First-principles data

NaLaTiTaO6 [No. 216] / DFT-PBEsol / atomic volume 12 Å^3/atom
FeAsI [No. 31] / PBEsol+U / polycrystalline transverse sound velocity 2.943 km/s / θD^el 362.4 K
B2 CoAl [No. 221] / DFT (LDA) (remark: without LO-TO splitting) / highest phonon wavenumber at q = 0 (without LO–TO splitting) 348 cm-1
Sr3SbCl3 [No. 221] / HSE03 / calculated smallest valence-to-conduction band gap at the same k-point 2.152 eV
Ba2LaTaO6 [C2/m] / DFT-PBE / ΔEf -3.1 eV per atom
GaSe, sheet, +1.5% uniaxial strain along a shortest lattice vector / PET-OMAD-S (machine-learned potential) (remark: without LO-TO splitting) / highest phonon wavenumber at q = 0 (without LO–TO splitting) 296 cm-1
Y3GaP4 [No. 221] / PET-MAD-S 1.6 (machine-learned potential) / isotropic shear modulus μ (Hill approximation) 45.02 GPa / Hill-averaged Young's modulus 114.1 GPa / c11 188.1 GPa / c12 28.46 GPa / c44 30.08 GPa / Hill-averaged Poisson ratio 0.267
TiWCP [No. 187], [0001] axis strained uniaxially by +0.5% / DFT-PBE / length of lattice vector a 3.182 Å / unit-cell edge length c 11.48 Å / crystallographic density Dx 9.061 g/cm³ / average nearest-neighbor distance ⟨dNN⟩ 2.252 Å / shortest C nearest-neighbour distance 2.159 Å / distance from carbon to the furthest atom in its first coordination sphere 2.167 Å
Nb6As5P [No. 5], +3% equibiaxial strain in (001) / DFT-PBEsol / length of lattice vector a 4.986 Å / b 11.87 Å / unit-cell edge length c 7.591 Å / crystallographic density Dx 7.534 g/cm³ / average nearest-neighbor distance ⟨dNN⟩ 2.575 Å / shortest As nearest-neighbour distance 2.579 Å
HfTi2TaO8 [No. 47] / SevenNet-l3i5 (machine-learned potential) / isotropic shear modulus μ (Hill approximation) 85.50 GPa / Hill-averaged Young's modulus 225.7 GPa
Co3PtSi4 [No. 146] / DFT-PBE / D(E) averaged from about 0.2 eV below to about 0.2 eV above EF 0.432 states/eV per atom
CoNiAl2 [No. 31] / DFT-PBEsol / atomic volume 12 Å^3/atom
Co2AlO4 [Fd-3m] / DFT-PBEsol / highest spin moment of any atom 2.752 μB
Al2SeS, sheet, on the lattice of Ga2SeS / DFT (LDA) / harmonic mean of the directional hole effective masses 2.781 m_e
TaNb2N3 [No. 187] / DFT-PBE / atomic volume 11 Å^3/atom
Ge2Sb4SeTe7 [Cm], -1.6% uniaxial strain along [010] / rVV10 / calculated smallest valence-to-conduction band gap at the same k-point 0.356 eV
TiNbMo2 [No. 225] / optB88-vdW / lowest zone-center optical phonon frequency (negative if imaginary) 175.6 cm-1
ordered In0.25Ga0.75S [No. 156], +1% equibiaxial strain in (0001) / r2SCAN+rVV10 / calculated smallest valence-to-conduction band gap at the same k-point 1.565 eV
SrHfSb2Te2 [No. 99] / DFT-PBE / isotropic shear modulus μ (Hill approximation) 26.89 GPa / Hill-averaged Young's modulus 68.89 GPa / c11 90.95 GPa / c12 58.35 GPa / c13 23.69 GPa / c33 85.81 GPa
Pt7Ni [No. 10] / DFT-PBEsol / ΔEf 0.0 eV per atom
ordered NiSi0.5Ge0.5 [No. 26], [010] axis strained uniaxially by -2.25% / DFT-PBE / distance from germanium to the furthest atom in its first coordination sphere 2.454 Å / strain averaged over the two transverse directions 0.676 %
ordered Si0.5Ge0.5 [No. 44] / GFN1-xTB (tight binding) / atomic volume 23 Å^3/atom
CsGd2Ag3Se5 [Cmcm] / PBE+U / highest spin moment of any atom 6.870 μB
ordered InP0.4Sb0.6 [No. 44], +2% strain along [010], no Poisson relaxation / DFT-PBEsol / strain energy per atom 3.285 meV atom⁻¹ / tension-positive uniaxial stress 1.708 GPa